r2SCAN gives triclinic Hf4LiO39ScZr15 (10-1) (#1) a specific surface energy of 1.34 J m-2.

HSE06 gives tetragonal P2SnZn (#115) a theoretical direct gap Eg^dir of 1.35 eV. Experiment gives P2SnZn (I-42d) a band gap of 1.66 eV (298 K, direct).

a hydrogen-like model (on r²SCAN's band mass) predicts that a Cl substitutional on S (ClS) in tetragonal ordered CdSe0.2S0.8 (#87) (remark: a hydrogen-like estimate) has an EC − ED of the dopant of 0.00 eV and an ionization energy of the deepest defect level, measured from the nearer band edge of 0.00 eV.

G0W0 with the Wannier-Mott model (from r²SCAN) predicts that monoclinic Al34H6N36 (#8) (remark: with the binding by the Wannier-Mott model) has a theoretical optical energy gap from BSE on top of G0W0 of 5.46 eV and a lowest zero-momentum exciton energy EX (G0W0/BSE) of 5.51 eV.

r2SCAN gives monoclinic O23Ti12 (110) (#12) a vacuum work function of 4.43 eV.

r²SCAN+rVV10 predicts that orthorhombic C2O4Tl2 (#55) has an enthalpy of formation of -1.14 eV/atom.

r2SCAN gives a neutral S monovacancy (VS) in tetragonal CoMgS2 (#122) a change in net spin moment caused by a single vacancy of 0.00 Bohr magnetons.

r2SCAN gives orthorhombic HfN2Ti2 (103) (#71) a vacuum work function of 3.23 eV.

r²SCAN+rVV10 gives Ra2Ba2O(O2)3 (Cmmm) a volumetric mass density of 6.82 g/cc, an energy above the convex hull of competing phases of 53 meV per atom and a cohesive energy of 4.69 eV/atom.

r²SCAN+rVV10 gives 2H-BaMnO3 (#194) a volumetric mass density of 5.98 g/cc, an energy above the convex hull of competing phases of 6 meV per atom and a cohesive energy of 5.54 eV/atom. Experiment gives BaMnO3 (β, hexagonal, P63/mmc) a density of 6.07 g/cm³ (pycnometry).

r2SCAN gives tetragonal ordered Li2SrGe0.8Si0.2O4 (#82) (metal: Li) a reductive stability limit versus lithium metal of 1.07 V, a theoretical Li capacity of the first reduction plateau of 374 mAh/g, a Vox vs. Li of 3.40 V and a first-step Li extraction capacity of 47 mAh/g.

PBEsol gives rhombohedral B8Cd4SnZr5 (#160) a magnetization M of 0.00 Bohr magnetons per atom.

the study of adsorption in HSE06+D4 (starting from r²SCAN's structures) predicts that monoclinic CuLuMg2O16W4 (010) (#13) (slab: large) has a CO adsorption energy (HSE06+D4) of -0.41 eV.

an optimally tuned hybrid with spin-orbit coupling predicts that rhombohedral ordered Sr0.5Ca0.5Te0.5Se0.5 (#160) has a theoretical Eg of 2.85 eV.

PBEsol predicts that Be2Al3As3Te2 (Imm2) has a mean atomic volume of 22.5 Å³ per atom.

PBEsol, for its lowest face gives rhombohedral ClCu2HIrLa4Si3 (#160) a surface energy of 0.46 J m-2 and a work function Φ of 3.39 eV.

r2SCAN gives cubic InMo3 (#223) a mean atomic volume of 16.5 Å³ per atom.

r²SCAN+rVV10 predicts that cubic Bi2S12Si3Sr3 (#230) has a volumetric mass density of 3.94 g/cc, an energy above the convex hull of competing phases of 53 meV per atom and a cohesive energy of 4.30 eV/atom.

r2SCAN gives rhombohedral Gd2MgO2Se2 (#166) an enthalpy of formation of -2.81 eV/atom.

r²SCAN+rVV10 predicts that Y5GaTe4 (C2/m) has a shear modulus μ of 37 GPa and a Young's modulus of elasticity of 93 GPa.

r²SCAN+rVV10 predicts that rhombohedral MoNaPb12S14 (3-1-24) (#148) has an E_vac − E_VBM of 4.10 eV.

r2SCAN gives cubic Ni7Si (331) (#225) a specific surface energy of 2.39 J m-2.

r²SCAN+rVV10 predicts that diamond cubic Sn (110) has a vacuum work function of 4.45 eV. Experimentally, Sn (hexagonal) has a work function of 4.38 eV (photoelectric effect).

r²SCAN+U predicts that tetragonal Cr2MoO6 (#113) has a theoretical Eg of 0.00 eV.